amorphous HfO2 with 6.7×10¹⁴ OH/cm², reaction [C6H4N3]* + Hf(NMe2)4 → NMe2* + [C6H4N3]Hf(NMe2)3* (Hf(NMe2)4 = tetrakis(dimethylamido)hafnium) at a full inhibitor layer of benzotriazole (bound by benzotriazole + OH* → C6H4N3* + H2O; 4.2 per nm²), 1.19 nm² periodic slab model | ωB97M-V//r²SCAN+rVV10 (remark: not checked against measurements; a product has no bond to the surface, and might desorb; one patch of a glass that a learned potential made) | reaction energy (from the separated reactants to the adsorbed products): -0.64 eV
bare TiN(100), reaction Ru(tmm)(CO)3 → Ru(tmm)(CO)2* + CO* (Ru(tmm)(CO)3 = tricarbonyl(trimethylenemethane)ruthenium) at a full inhibitor layer of iodoethane (bound by EtI → C2H5* + I*; 1.7 per nm²), 1.78 nm² cell, gas at 10 Pa | transition-state theory on r²SCAN+rVV10 (remark: not checked against measurements; an unconfirmed saddle; with estimated vibrations) | log10 of the reverse rate constant in s⁻¹ (250 °C): -0.6
(101)-oriented α-cristobalite SiO2 capped with 4.9 OCH3 per nm² of surface, reaction OMe* + RuO4 → RuO4(OMe)* (bound by one of its O in the place of that OMe), 1.63 nm² periodic slab model | optB88-vdW//r²SCAN+rVV10 (remark: not checked against measurements) | reaction energy (from the separated reactants to the adsorbed products): 0.53 eV